TlCuHf₂Se₅ (Cmcm, no. 63) by r2SCAN+rVV10 -> shear modulus 22 GPa, Young's modulus 55 GPa
HoCo₂Ga₃ (Cmcm, no. 63) by r2SCAN meta-GGA -> density 8.83 g/cm³, energy above competing phases 47 meV/atom, states at Fermi level 0.49 per eV per atom